- HfF4(100), reaction Hf* + 4 F* + PMe3(g) → Hf vacancy + HfF4(PMe3)(g) at a top Hf atom (originally bonded to 6 F), 1.52 nm² cell: ωB97M-V//r2SCAN+rVV10 (remark: not checked against measurements) energy of the overall reaction per atom removed 2.75 eV
- amorphous AlF3, reaction Al* + 3 F* + 2 Sn(acac)2(g) → Al vacancy + AlF(acac)2(g) + 2 SnF(acac)(g) at a top Al atom (originally bonded to 5 F), in-plane supercell area: 1.39 nm2: rev-vdW-DF2//r2SCAN+rVV10 (remark: r2SCAN+rVV10 missed its lab check on which materials etch; one site of one small amorphous model) energy of the overall reaction per atom removed 2.30 eV
- fluorinated α-Al2O3(0001), with 10.2 F per nm², reaction Al* + 3 F* + 2 Zn(C2H5)2(g) → Al vacancy + AlF(C2H5)2(g) + 2 ZnF(C2H5)(g) at a top Al atom (originally bonded to 3 F and 3 O), in a rebuilt form of the surface, 1.37 nm² cell: rev-vdW-DF2//r2SCAN+rVV10 (remark: r2SCAN+rVV10 missed its lab check on which materials etch; the starting site has a lower form; the surface has many rebuilt forms, and lower ones may exist) energy of the overall reaction per atom removed 5.30 eV
- β-ZrF4(-111), reaction Zr* + 4 F* + SiBr4(g) → Zr vacancy + ZrF3Br(g) + SiFBr3(g) at a top Zr atom (originally bonded to 6 F), 1.80 nm² cell: RPBE//r2SCAN+rVV10 (remark: r2SCAN+rVV10 missed its lab check on which materials etch) energy of the overall reaction per atom removed 0.30 eV
- fluorinated (10-10) facet of wurtzite-phase ZnO carrying 11.9 F per square nanometre, reaction Zn* + 2 F* + 2 Si(CH3)3(OCH3)(g) → Zn vacancy + Zn(OCH3)2(g) + 2 SiF(CH3)3(g) at a top Zn atom (originally bonded to 4 F and 1 O), in-plane supercell area: 1.34 nm2: HSE06-D3(BJ)//r2SCAN+rVV10 (remark: r2SCAN+rVV10 missed its lab check on which materials etch; the surface is metastable, as it has a lower form) energy of the overall reaction per atom removed 2.35 eV
- (10-14) surface of MgCl2, reaction Mg* + 2 Cl* + 2 PMe3(g) → Mg vacancy + MgCl2(PMe3)2(g) at a top Mg atom (originally bonded to 5 Cl), in-plane supercell area: 1.56 nm2: r2SCAN+rVV10 (remark: not checked against measurements) energy of the overall reaction per atom removed 1.21 eV
- GaF3(01-12) at its fivefold site, reaction Ga* + 3 F* + HI(g) → Ga vacancy + GaF2I(g) + HF(g) at a top Ga atom (originally bonded to 5 F), in-plane supercell area: 2.01 nm2: rev-vdW-DF2//r2SCAN+rVV10 (remark: r2SCAN+rVV10 missed its lab check on which materials etch) energy of the overall reaction per atom removed 3.10 eV
- β-ZrF4(100), reaction Zr* + 4 F* + 3 SiH4(g) → Zr vacancy + ZrH3F(g) + 3 SiH3F(g) at a top Zr atom (originally bonded to 6 F), 1.54 nm² cell: ωB97M-V//r2SCAN+rVV10 (remark: r2SCAN+rVV10 missed its lab check on which materials etch) energy of the overall reaction per atom removed 6.90 eV
- fluorinated β-Ga2O3(010) with 11.6 F/nm², reaction Ga* + 3 F* + 2 H(Me2amd)(g) → Ga vacancy + GaF(Me2amd)2(g) + 2 HF(g) (Me2amd = N,N'-dimethylacetamidinate) at a top Ga atom (originally bonded to 3 F and 2 O), in-plane supercell area: 1.37 nm2: HSE06-D3(BJ)//r2SCAN+rVV10 (remark: r2SCAN+rVV10 missed its lab check on which materials etch; the surface is metastable, as it has a lower form) energy of the overall reaction per atom removed 3.81 eV
- Rh(111) with an adatom, reaction Rh* + Hhfac(g) → Rh(hfac)(g) + 0.5 H2(g) at the added Rh atom (originally bonded to 3 Rh), 1.55 nm² cell: r2SCAN+rVV10 (remark: not checked against measurements; a structure isn't fully relaxed; another spin state is close in energy; r2SCAN+rVV10's magnetism here may be an artefact) energy of the overall reaction per atom removed 2.42 eV
- fluorinated rutile SnO2(110) (9.3 F/nm²), reaction Sn* + 4 F* + Hhfac(g) → Sn vacancy + SnF3(hfac)(g) + HF(g) at a top Sn atom (originally bonded to 5 O and 1 F), in-plane supercell area: 1.29 nm2: rev-vdW-DF2//r2SCAN+rVV10 (remark: r2SCAN+rVV10 missed its lab check on which materials etch; sensitive to the slab's thickness) energy of the overall reaction per atom removed 4.60 eV
- (0001) surface of LaF3, reaction La* + 3 F* + 2 C2H6(g) → La vacancy + LaF(C2H5)2(g) + 2 HF(g) at a top La atom (originally bonded to 9 F), in-plane supercell area: 1.33 nm2: RPBE//r2SCAN+rVV10 (remark: r2SCAN+rVV10 missed its lab check on which materials etch) energy of the overall reaction per atom removed 8.67 eV
- bulk solid phase of InF3 [R-3c], etch reaction InF3(s) + 2 CH4(g) → InF(CH3)2(g) + 2 HF(g): HSE06-D3(BJ)//r2SCAN+rVV10 (remark: only r2SCAN+rVV10 has a lab check's verdict) energy of the overall reaction per atom removed 4.42 eV
- chlorinated monoclinic HfO2(-111), with 9.2 Cl per nm², reaction Hf* + 4 Cl* + 3 HI(g) → Hf vacancy + HfClI3(g) + 3 HCl(g) at a top Hf atom (originally bonded to 4 O and 3 Cl), 1.31 nm² cell: HSE06-D3(BJ)//r2SCAN+rVV10 (remark: r2SCAN+rVV10 missed its lab check on which materials etch; includes the strain of a crowded layer; may include a rearrangement of the surface) energy of the overall reaction per atom removed 2.13 eV
- unpassivated MgO(100) surface, reaction Mg* + 2 HCl(g) + NH3(g) → Mg vacancy holding 2 H + MgCl2(NH3)(g) at a top Mg atom (originally bonded to 5 O), in-plane supercell area: 1.41 nm2: RPBE//r2SCAN+rVV10 (remark: not checked against measurements) energy of the overall reaction per atom removed -0.24 eV
- bulk MgF2 [P42/mnm], etch reaction MgF2(s) + 2 HBr(g) → MgBr2(g) + 2 HF(g): r2SCAN+rVV10 energy of the overall reaction per atom removed 3.77 eV
- fluorinated bixbyite In2O3(111) with 3.4 F/nm², reaction In* + 3 F* + 2 Al(CH3)3(g) → In vacancy + InF(CH3)2(g) + 2 AlF(CH3)2(g) at a top In atom (originally bonded to 3 O and 3 F), in-plane supercell area: 1.78 nm2: RPBE//r2SCAN+rVV10 (remark: r2SCAN+rVV10 missed its lab check on which materials etch) energy of the overall reaction per atom removed 1.06 eV
- NiCl2(10-14), reaction Ni* + 2 Cl* + 2 HNMe2(g) → Ni vacancy + Ni(NMe2)2(g) + 2 HCl(g) at a top Ni atom (originally bonded to 5 Cl), 1.44 nm² cell: r2SCAN+rVV10 (remark: this method missed its lab check on which materials etch; its electronic state is in doubt) energy of the overall reaction per atom removed 5.13 eV
- bulk TiO2 [P42/mnm], etch reaction TiO2(s) + 4 CH3OH(g) → Ti(OCH3)4(g) + 2 H2O(g): HSE06-D3(BJ)//r2SCAN+rVV10 (remark: only r2SCAN+rVV10 has a lab check's verdict) energy of the overall reaction per atom removed 1.09 eV
- fluorinated monoclinic HfO2(-111), with 18.3 F per nm², reaction Hf* + 4 F* + 3 HCOOH(g) → Hf vacancy + HfF(HCOO)3(g) + 3 HF(g) at a top Hf atom (originally bonded to already come out onto the surface, 6.3 Å from its site, and has 6 F), in a rebuilt form of the surface, 1.31 nm² cell: RPBE//r2SCAN+rVV10 (remark: r2SCAN+rVV10 missed its lab check on which materials etch; the surface has many rebuilt forms, and lower ones may exist; the surface is metastable, as it has a lower form) energy of the overall reaction per atom removed 2.23 eV
- fluorinated bixbyite Y2O3(111) with 3.1 F/nm², reaction Y* + 3 F* + CH4(g) → Y vacancy + YF2(CH3)(g) + HF(g) at a top Y atom (originally bonded to 3 O and 3 F), in-plane supercell area: 1.94 nm2: rev-vdW-DF2//r2SCAN+rVV10 (remark: r2SCAN+rVV10 missed its lab check on which materials etch) energy of the overall reaction per atom removed 10.54 eV
- bulk solid phase of LaCl3 [P63/m], etch reaction LaCl3(s) + THF(g) → LaCl3(THF)(g): HSE06-D3(BJ)//r2SCAN+rVV10 (remark: only r2SCAN+rVV10 has a lab check's verdict) energy of the overall reaction per atom removed 2.33 eV